amorphous SiO2 with 4.1 OH per 100 Å² of surface, methoxo(methyl)bis(methylcyclopentadienyl)hafnium adsorbed on a full inhibitor layer of acetic acid (bound by AcOH + OH* → C2H3O2* + H2O; 3.4 per nm²), simulation cell cross-section 1.45 nm² | r²SCAN+rVV10 (remark: one patch of a glass that a learned potential made; the slab has a lower form) | shortest distance from the molecule's H to an inhibitor's O: 2.38 Å | height of the precursor's Hf above the undisturbed layer's top heavy atom: 1.2 Å | net Bader charge of the adsorbed molecule: 0.02 e
amorphous Si3N4 with 4.3 NH2 and 4.3 NH per nm², dichlorobis(cyclopentadienyl)hafnium adsorbed on a full inhibitor layer of acetylacetone (enol) (bound by Hacac + NH2* → C5H7O2* + NH3; 3.4 per nm²), 1.16 nm² cell | r²SCAN+rVV10 (remark: one patch of a glass that a learned potential made; the slab has a lower form) | shortest distance from the molecule's H to an inhibitor's O: 2.27 Å | height of the precursor's Hf above the undisturbed layer's top heavy atom: 2.4 Å | net Bader charge of the adsorbed molecule: 0.01 e